GeSi$_5$ in P6$_3$mc, $\mathrm{Si_{Ge}}^{0}$, germanium-rich, 48 atoms/cell
functional: r2SCAN
formation energy: -0.1 eV

Rh$_3$Ni in Pmmm
functional: r2SCAN
mean atomic volume: 13 A^3/atom